DFT results

- SiI2N(C(CH3)(NCH3))(CH3) adsorbed on Si-terminated MnP-type RhSi(011) (axes b < a < c): r2SCAN+rVV10//rev-vdW-DF2 (remark: the same calculation in rev-vdW-DF2 missed its lab check; some starts fell apart, so it may be short-lived) formation energy (against CH4(g), NH3(g), SiH4(g), HI(g) and H2(g)) 0.07 eV